Within HSE06, Be2Zn3S4Se [No. 119] is found to have a calculated electronic band gap of 3.88 eV.